Si_In with added H near the a-HfO2/a-In3GaZn2O8 interface, 3.3 Å into the amorphous In3GaZn2O8 from interface 1
functional: r²SCAN
remark: one site in one model; not checked against measurements
energy released on binding a free H atom, with the Fermi level at the valence-band maximum of amorphous In3GaZn2O8: 4.18 eV
E_bind of H (isolated-atom reference, positive = stable against loss of the atom), EF at mid-gap of amorphous In3GaZn2O8: 3.59 eV
binding energy Eb referenced to an isolated H atom, positive for a bound state, for the Fermi level at the conduction band minimum of amorphous In3GaZn2O8: 3.00 eV

isolated neutral Mg–Sb diatomic system, lowest electronic state found, classical scattering by the repulsive part of the potential, by centre-of-mass energy
functional: scalar-relativistic CCSD(T)
remark: not checked against measurements; less sure, as one determinant describes the pair poorly
transport cross-section σtr at E = 100 eV: 3.80 Å²
transport cross-section σtr at E = 300 eV: 2.28 Å²
transport cross-section σtr at E = 1000 eV: 1.14 Å²